InGaZnO₄ in the amorphous phase, In atom (neighbours O at 2.10, 2.11, 2.18, 2.20 and 2.20 Å; nearest metal Zn at 3.28 Å), defect-free, melt-quenched sample 1 by LAK ΔSCF on r2SCAN geometries (remark: not checked against measurements; a learned potential made the glass) => In 3d XPS binding energy shift vs. the mean over In atoms in the defect-free film 0.53 eV
zinc blende AlN with Nd on 33.3% of the cation sites, stress-free, one quasi-random Al32Nd16N48 cell by DFT-LDA (remark: not checked against measurements) => energy difference from the wurtzite phase, E − E_wurtzite 63.7 meV per formula unit
AlH₂(acac)/Rh(111), acac: acetylacetonate by RPBE//rev-vdW-DF2 (remark: the same calculation in rev-vdW-DF2 missed its lab check; some starts fell apart, so it may be short-lived) => binding energy to the surface (negative if bound) -0.43 eV, reaction energy to form it from solid aluminum and gaseous CH₄, H₂O and H₂ 4.76 eV
iridium (Fm-3m, #225), substitutional W dopant by optB86b-vdW on r2SCAN geometries (remark: not checked against measurements) => E_sol(W) vs. bulk W -1.30 eV